Calculated properties

According to PBEsol, hexagonal Be3InPAs2 in #187 has a density of electronic states g(E) within roughly 0.2 eV on either side of the Fermi level of 0.293 states/eV per atom.